DFT results

Zr2Ta2C3 (C2/m), shear strain of +3% between the [001] and [010] directions; PET-OMat-S (machine-learned potential); E(ε) − E(0): 5.536 meV atom⁻¹; τ: 4.261 GPa